{"formula": "monoclinic HfO2", "sg": "P21/c", "case": "interstitial F next to interstitial H, net spin 1 μB at charge -1 and 0 μB at charge -2, in a metastable form at charge -1", "xc": "DD-r²SCAN", "remark": "one charge is never the lowest (negative U); the pair isn't bound at some charges; the host also self-traps holes; such values missed their lab check", "vertical luminescence energy for valence-band hole capture, initial defect charge -2 [eV]": 1.54, "vertical photoionization energy for hole emission from charge state -1 [eV]": 5.46}
{"formula": "silicon", "case": "Bi-vacancy complex (Bi_Si–V_Si), N↑ − N↓ equivalent to 1 μB at q = 0 and 2 μB at q = -1", "xc": "DD-r²SCAN", "remark": "the spin is unsure; may be a broken-symmetry spin state; such values missed their lab check", "photon energy of vertical emission on electron capture at charge 0, if radiative [eV]": 0.26, "E_opt (vertical), electron photoionization to the conduction band from charge -1 [eV]": 0.47, "vertical luminescence energy for valence-band hole capture, initial defect charge -1 [eV]": 0.68, "vertical photoionization energy for hole emission from charge state 0 [eV]": 0.89}